First-principles data

When the (100) surface of CePdBi in F-43m is calculated with r2SCAN+rVV10 (remark: may be polar), the surface energy σ is 1.1 J/m2.
We ran r2SCAN+rVV10 on the (10-12) surface of 2H-tungsten disulfide and found that its surface energy σ is 1.4 J/m2.